{"compound": "Au4Cu3Zn", "space_group": "I4/mmm", "method": "MACE-MPA-0 (machine-learned potential)", "bulk modulus K [GPa]": 126}
{"compound": "MgHfNbC (magnesium hafnium niobium carbide)", "space_group": "P2/m", "method": "PBEsol", "bulk modulus K [GPa]": 111}
{"compound": "FrCsMnF5 (francium cesium manganese fluoride)", "space_group": "Pmmm", "method": "r²SCAN", "bulk modulus K [GPa]": 24}
{"compound": "Ru-Pd-Ga compound Ru4PdGa5", "space_group": "P4/mmm", "method": "PET-MAD-S 1.6 (machine-learned potential)", "bulk modulus K [GPa]": 177}
{"compound": "PtSi2 (platinum silicide)", "space_group": "Pnnm", "method": "HSE06", "bulk modulus K [GPa]": 172}
{"compound": "NbRu2Zn", "space_group": "Fm-3m", "method": "vdW-DF-cx", "bulk modulus K [GPa]": 241}
{"compound": "Mn2Co3Si", "space_group": "P63/mmc", "method": "PBEsol", "bulk modulus K [GPa]": 174}
{"compound": "Sb4TeSe3Cl4", "space_group": "P3m1", "method": "rVV10", "bulk modulus K [GPa]": 27}
{"compound": "Hg5CdSSe5", "space_group": "P3m1", "method": "PBEsol", "bulk modulus K [GPa]": 52}
{"compound": "Mn4Ta2GeSi", "space_group": "P4/mmm", "system": "fixed V2Mn4GeSi cell", "method": "r²SCAN", "bulk modulus K [GPa]": 383}
{"compound": "PbGaIO6", "space_group": "P312", "method": "MACE-MPA-0 (machine-learned potential)", "bulk modulus K [GPa]": 82}
{"compound": "Cu2FeAlO4 (copper iron aluminum oxide)", "space_group": "P-3m1", "method": "PET-OMat-S (machine-learned potential)", "bulk modulus K [GPa]": 145}
{"compound": "Al6TeO12", "space_group": "R-3", "method": "MACE-MPA-0 (machine-learned potential)", "bulk modulus K [GPa]": 221}
{"compound": "neptunium(III) iodide (NpI3)", "space_group": "P6_3/m", "method": "SevenNet-0+D3(BJ) (machine-learned potential)", "bulk modulus K [GPa]": 26}
{"compound": "Ag2LiPS4", "space_group": "I-42m", "method": "PET-OMat-S (machine-learned potential)", "bulk modulus K [GPa]": 43}
{"compound": "Cu2Au3Sn", "space_group": "Cmmm", "method": "PBEsol", "bulk modulus K [GPa]": 141}